{"formula": "tetragonal CsCl2F", "sg": "P4/mmm, No. 123", "xc": "r²SCAN+rVV10", "splitting of the top two valence bands [eV]": 0.00}
{"formula": "tetragonal LaRh2PtB", "sg": "P4/mmm, No. 123", "xc": "r²SCAN", "reflectivity at 450 nm [%]": 50, "reflectivity at 550 nm [%]": 53, "reflectivity at 633 nm [%]": 55, "reflectivity at 650 nm [%]": 55}
{"formula": "rhombohedral Sr3IO6", "sg": "R-3, No. 148", "xc": "HSE06", "computed E_gap [eV]": 1.9}
{"formula": "monoclinic LaPtAu11", "sg": "C2/m, No. 12", "xc": "r²SCAN", "average atomic basin volume of lanthanum from Bader analysis [Å³]": 21.1, "average atomic basin volume of platinum from Bader analysis [Å³]": 17.7, "average atomic basin volume of gold from Bader analysis [Å³]": 19.1}
{"formula": "orthorhombic La3Cu3Au", "sg": "Imm2, No. 44", "xc": "r²SCAN", "computed fundamental gap including spin–orbit effects [eV]": 0.00}
{"formula": "tetragonal TlGeI2Br", "sg": "I4cm, No. 108", "xc": "r²SCAN+rVV10", "iodine electric field gradient (Vzz) [×10²¹ V/m²]": 35.7, "I quadrupolar asymmetry parameter ηQ": 0.16, "I quadrupolar coupling magnitude [MHz]": 593, "highest-frequency I NQR line [MHz]": 177, "bromine electric field gradient (Vzz) [×10²¹ V/m²]": 32.0, "Br quadrupolar asymmetry parameter ηQ": 0.00}
{"formula": "monoclinic Ta6Mo2Os", "sg": "C2/m, No. 12", "xc": "r²SCAN", "enthalpy of formation [eV atom⁻¹]": -0.3}
{"formula": "triclinic VPS4", "sg": "P-1, No. 2", "xc": "r²SCAN+rVV10", "effective mass of electrons at an angle of 6° to [10−1] [mₑ]": 3.5, "me* at 13° from b [mₑ]": 14, "effective mass of electrons at an angle of 17° to [1−11] [mₑ]": 44}